formula, system, theory, remark, thermodynamic transition level ε(+2/+1) relative to the 4H-SiC valence band maximum [eV]
V_C near the nitrided SiO2/4H-SiC interface on the polar faces, "0.8 Å into the 4H-SiC from interface 2, the C face, (000-1), of 4H-SiC against nitrided SiO2, at a site bonded to 1 O + 3 Si", HISS, one site in one model; a metastable level in HSE06; the defect moves or rebonds away from this site; the same calculation in HSE06 missed its lab check, 1.32